ordered Cd0.4Hg0.4Zn0.2S [Imm2] / GGA-PBEsol / cell parameter a: 4.055 Å / lattice parameter b: 4.058 Å / lattice parameter c: 28.97 Å / calculated density: 5.934 g/cm3 / mean distance to the closest neighbouring atom: 2.473 Å
ordered Nb0.5Ta0.5Mo [P4/mmm] / GGA-PBEsol / calculated E_g: 0.0 eV
ordered CdS0.5Se0.5 [P3m1] / Stillinger-Weber (force field) / G_VRH: 35.97 GPa / Hill-averaged Young's modulus: 89.23 GPa / stiffness matrix element C11: 107.2 GPa / stiffness matrix element C12: 34.43 GPa / stiffness matrix element C13: 30.07 GPa / stiffness matrix element C33: 111.6 GPa
GaAlO3 [R32], on the lattice of InAlO3 / MACE-MPA-0 (machine-learned potential) / G_VRH: 57.20 GPa / Hill-averaged Young's modulus: 145.4 GPa / stiffness matrix element C11: 212.7 GPa / stiffness matrix element C12: 93.63 GPa / stiffness matrix element C13: 26.55 GPa / stiffness matrix element C33: 236.7 GPa
Cd2ZnS3 [I-4m2], +3% uniaxial strain along [100], other dimensions held / HSE06@PBE / calculated E_g (direct): 2.106 eV
silicon(IV) selenide (SiSe2) [P-3m1] / PET-OMat-S (machine-learned potential) (remark: doubtful: it includes the strain energy of another functional's geometry) / ΔE (vs. Ibam phase): 123.2 meV/atom
ordered Mg0.5Cd0.5SnO3 [Cm], -1% uniaxial strain along [100] / GGA-PBE / cell volume per atom: 14 Å³ per atom
BiSbSeTe2 [P21/m] / LDA / formation energy from the elements: -0.2 eV/atom
ordered Mg0.5Zn0.5Fe2O4 [R3m] / PBE+U / cell parameter a: 6.011 Å / lattice parameter c: 14.72 Å
NiSnSe [P213] / vdW-DF-cx / D(E) averaged from about 0.4 eV below to about 0.4 eV above E_F: 0.360 states/eV per atom
Hf2ZrGe2O10 [R3m] / PET-OMat-S (machine-learned potential) (remark: without LO-TO splitting) / ω_max(Γ): 597 1/cm
Cs2S3 [Cmc21] / LDA / hole conductivity effective mass (directional harmonic mean): 2.406 m_0
SnBiGaTe4, 2D form, on the lattice of SnBiSbTe4 / GGA-PBE (remark: doubtful) / work function: 4.8 eV
Mn2FeNi [P4/mmm], -2.25% uniaxial strain along [110] / r²SCAN / D(E) averaged from about 0.2 eV below to about 0.2 eV above E_F: 0.406 states/eV per atom / degree of spin polarisation around E_F: 14.48 % / maximum atom-resolved spin moment: 3.740 μ_B
Ca3PSb [Pmm2], -1.5% biaxial strain in the (010) plane / GGA-PBEsol (remark: without LO-TO splitting) / ω_max(Γ): 274 1/cm
InGa2B2As5 [I-4m2] / PBE+D3(BJ) / calculated E_g: 0.2 eV
HfWMo2N4 [P2/m] / r²SCAN / calculated E_g: 0.0 eV
Ag [Fm-3m] / RPBE / bulk modulus K: 74 GPa; vs measured: bulk modulus = 103 GPa (fcc, isothermal)
GaAl3As4 [Cm], Cm order with 46% unlike pairs / PET-OMAD-S (machine-learned potential) / formation energy from the elements: -0.4 eV/atom
delta-AuSn [P63/mmc], -1% uniaxial strain along [11-20] / r²SCAN (remark: without LO-TO splitting) / ω_max(Γ): 155 1/cm
MgAl4HfN6 [Cm] / GGA-PBEsol / electron effective mass m*: 0.99 m_0
ordered ZnSn0.5Ge0.5O3 [R3] / GGA-PBE / cell volume per atom: 11 Å³ per atom
HfMoS3 [P21/m] / GGA-PBEsol / calculated E_g: 0.0 eV
H2HfWO6 [R-3] / GGA-PBE (remark: doubtful: it includes the strain energy of another functional's geometry) / formation energy from the elements: -1.9 eV/atom
fcc cobalt metal / WC / magnetic moment: 1.6 μ_B/atom; vs measured: saturation moment per atom = 1.7 μB (close-packed cubic)
SrCdF4 [R-3m] / GGA-PBE / G_VRH: 27.57 GPa / Hill-averaged Young's modulus: 74.06 GPa / stiffness matrix element C11: 113.2 GPa / stiffness matrix element C12: 63.52 GPa / stiffness matrix element C13: 61.35 GPa
Au6CdZrSe6 [R3], at 4 GPa / GGA-PBEsol (remark: doubtful) / lattice parameter c: 19.50 Å
Chevrel-phase LiMo6Se8 [R-3], +1% uniaxial strain along [1-100] / GGA-PBEsol / lattice parameter c: 11.30 Å / calculated density: 6.814 g/cm3 / mean distance to the closest neighbouring atom: 2.522 Å / mean transverse normal strain: -0.358 %
Mg2Zn2TeSe3 [Fmm2], +1.5% biaxial strain in the (001) plane / HSE06@PBE / calculated E_g: 2.3 eV
PbZnS2 [P-6m2] / optB88-vdW / calculated E_g (direct): 0.561 eV
InGa5PAs5 [Cm], -1.5% biaxial strain in the (010) plane / GGA-PBE / maximum first-shell bond length around phosphorus: 2.542 Å / out-of-plane strain ε_⊥ for the (010) orientation: 0.912 %
FeNiO2 [P4/mmm] / GGA-PBE (remark: without LO-TO splitting) / ω_max(Γ): 405 1/cm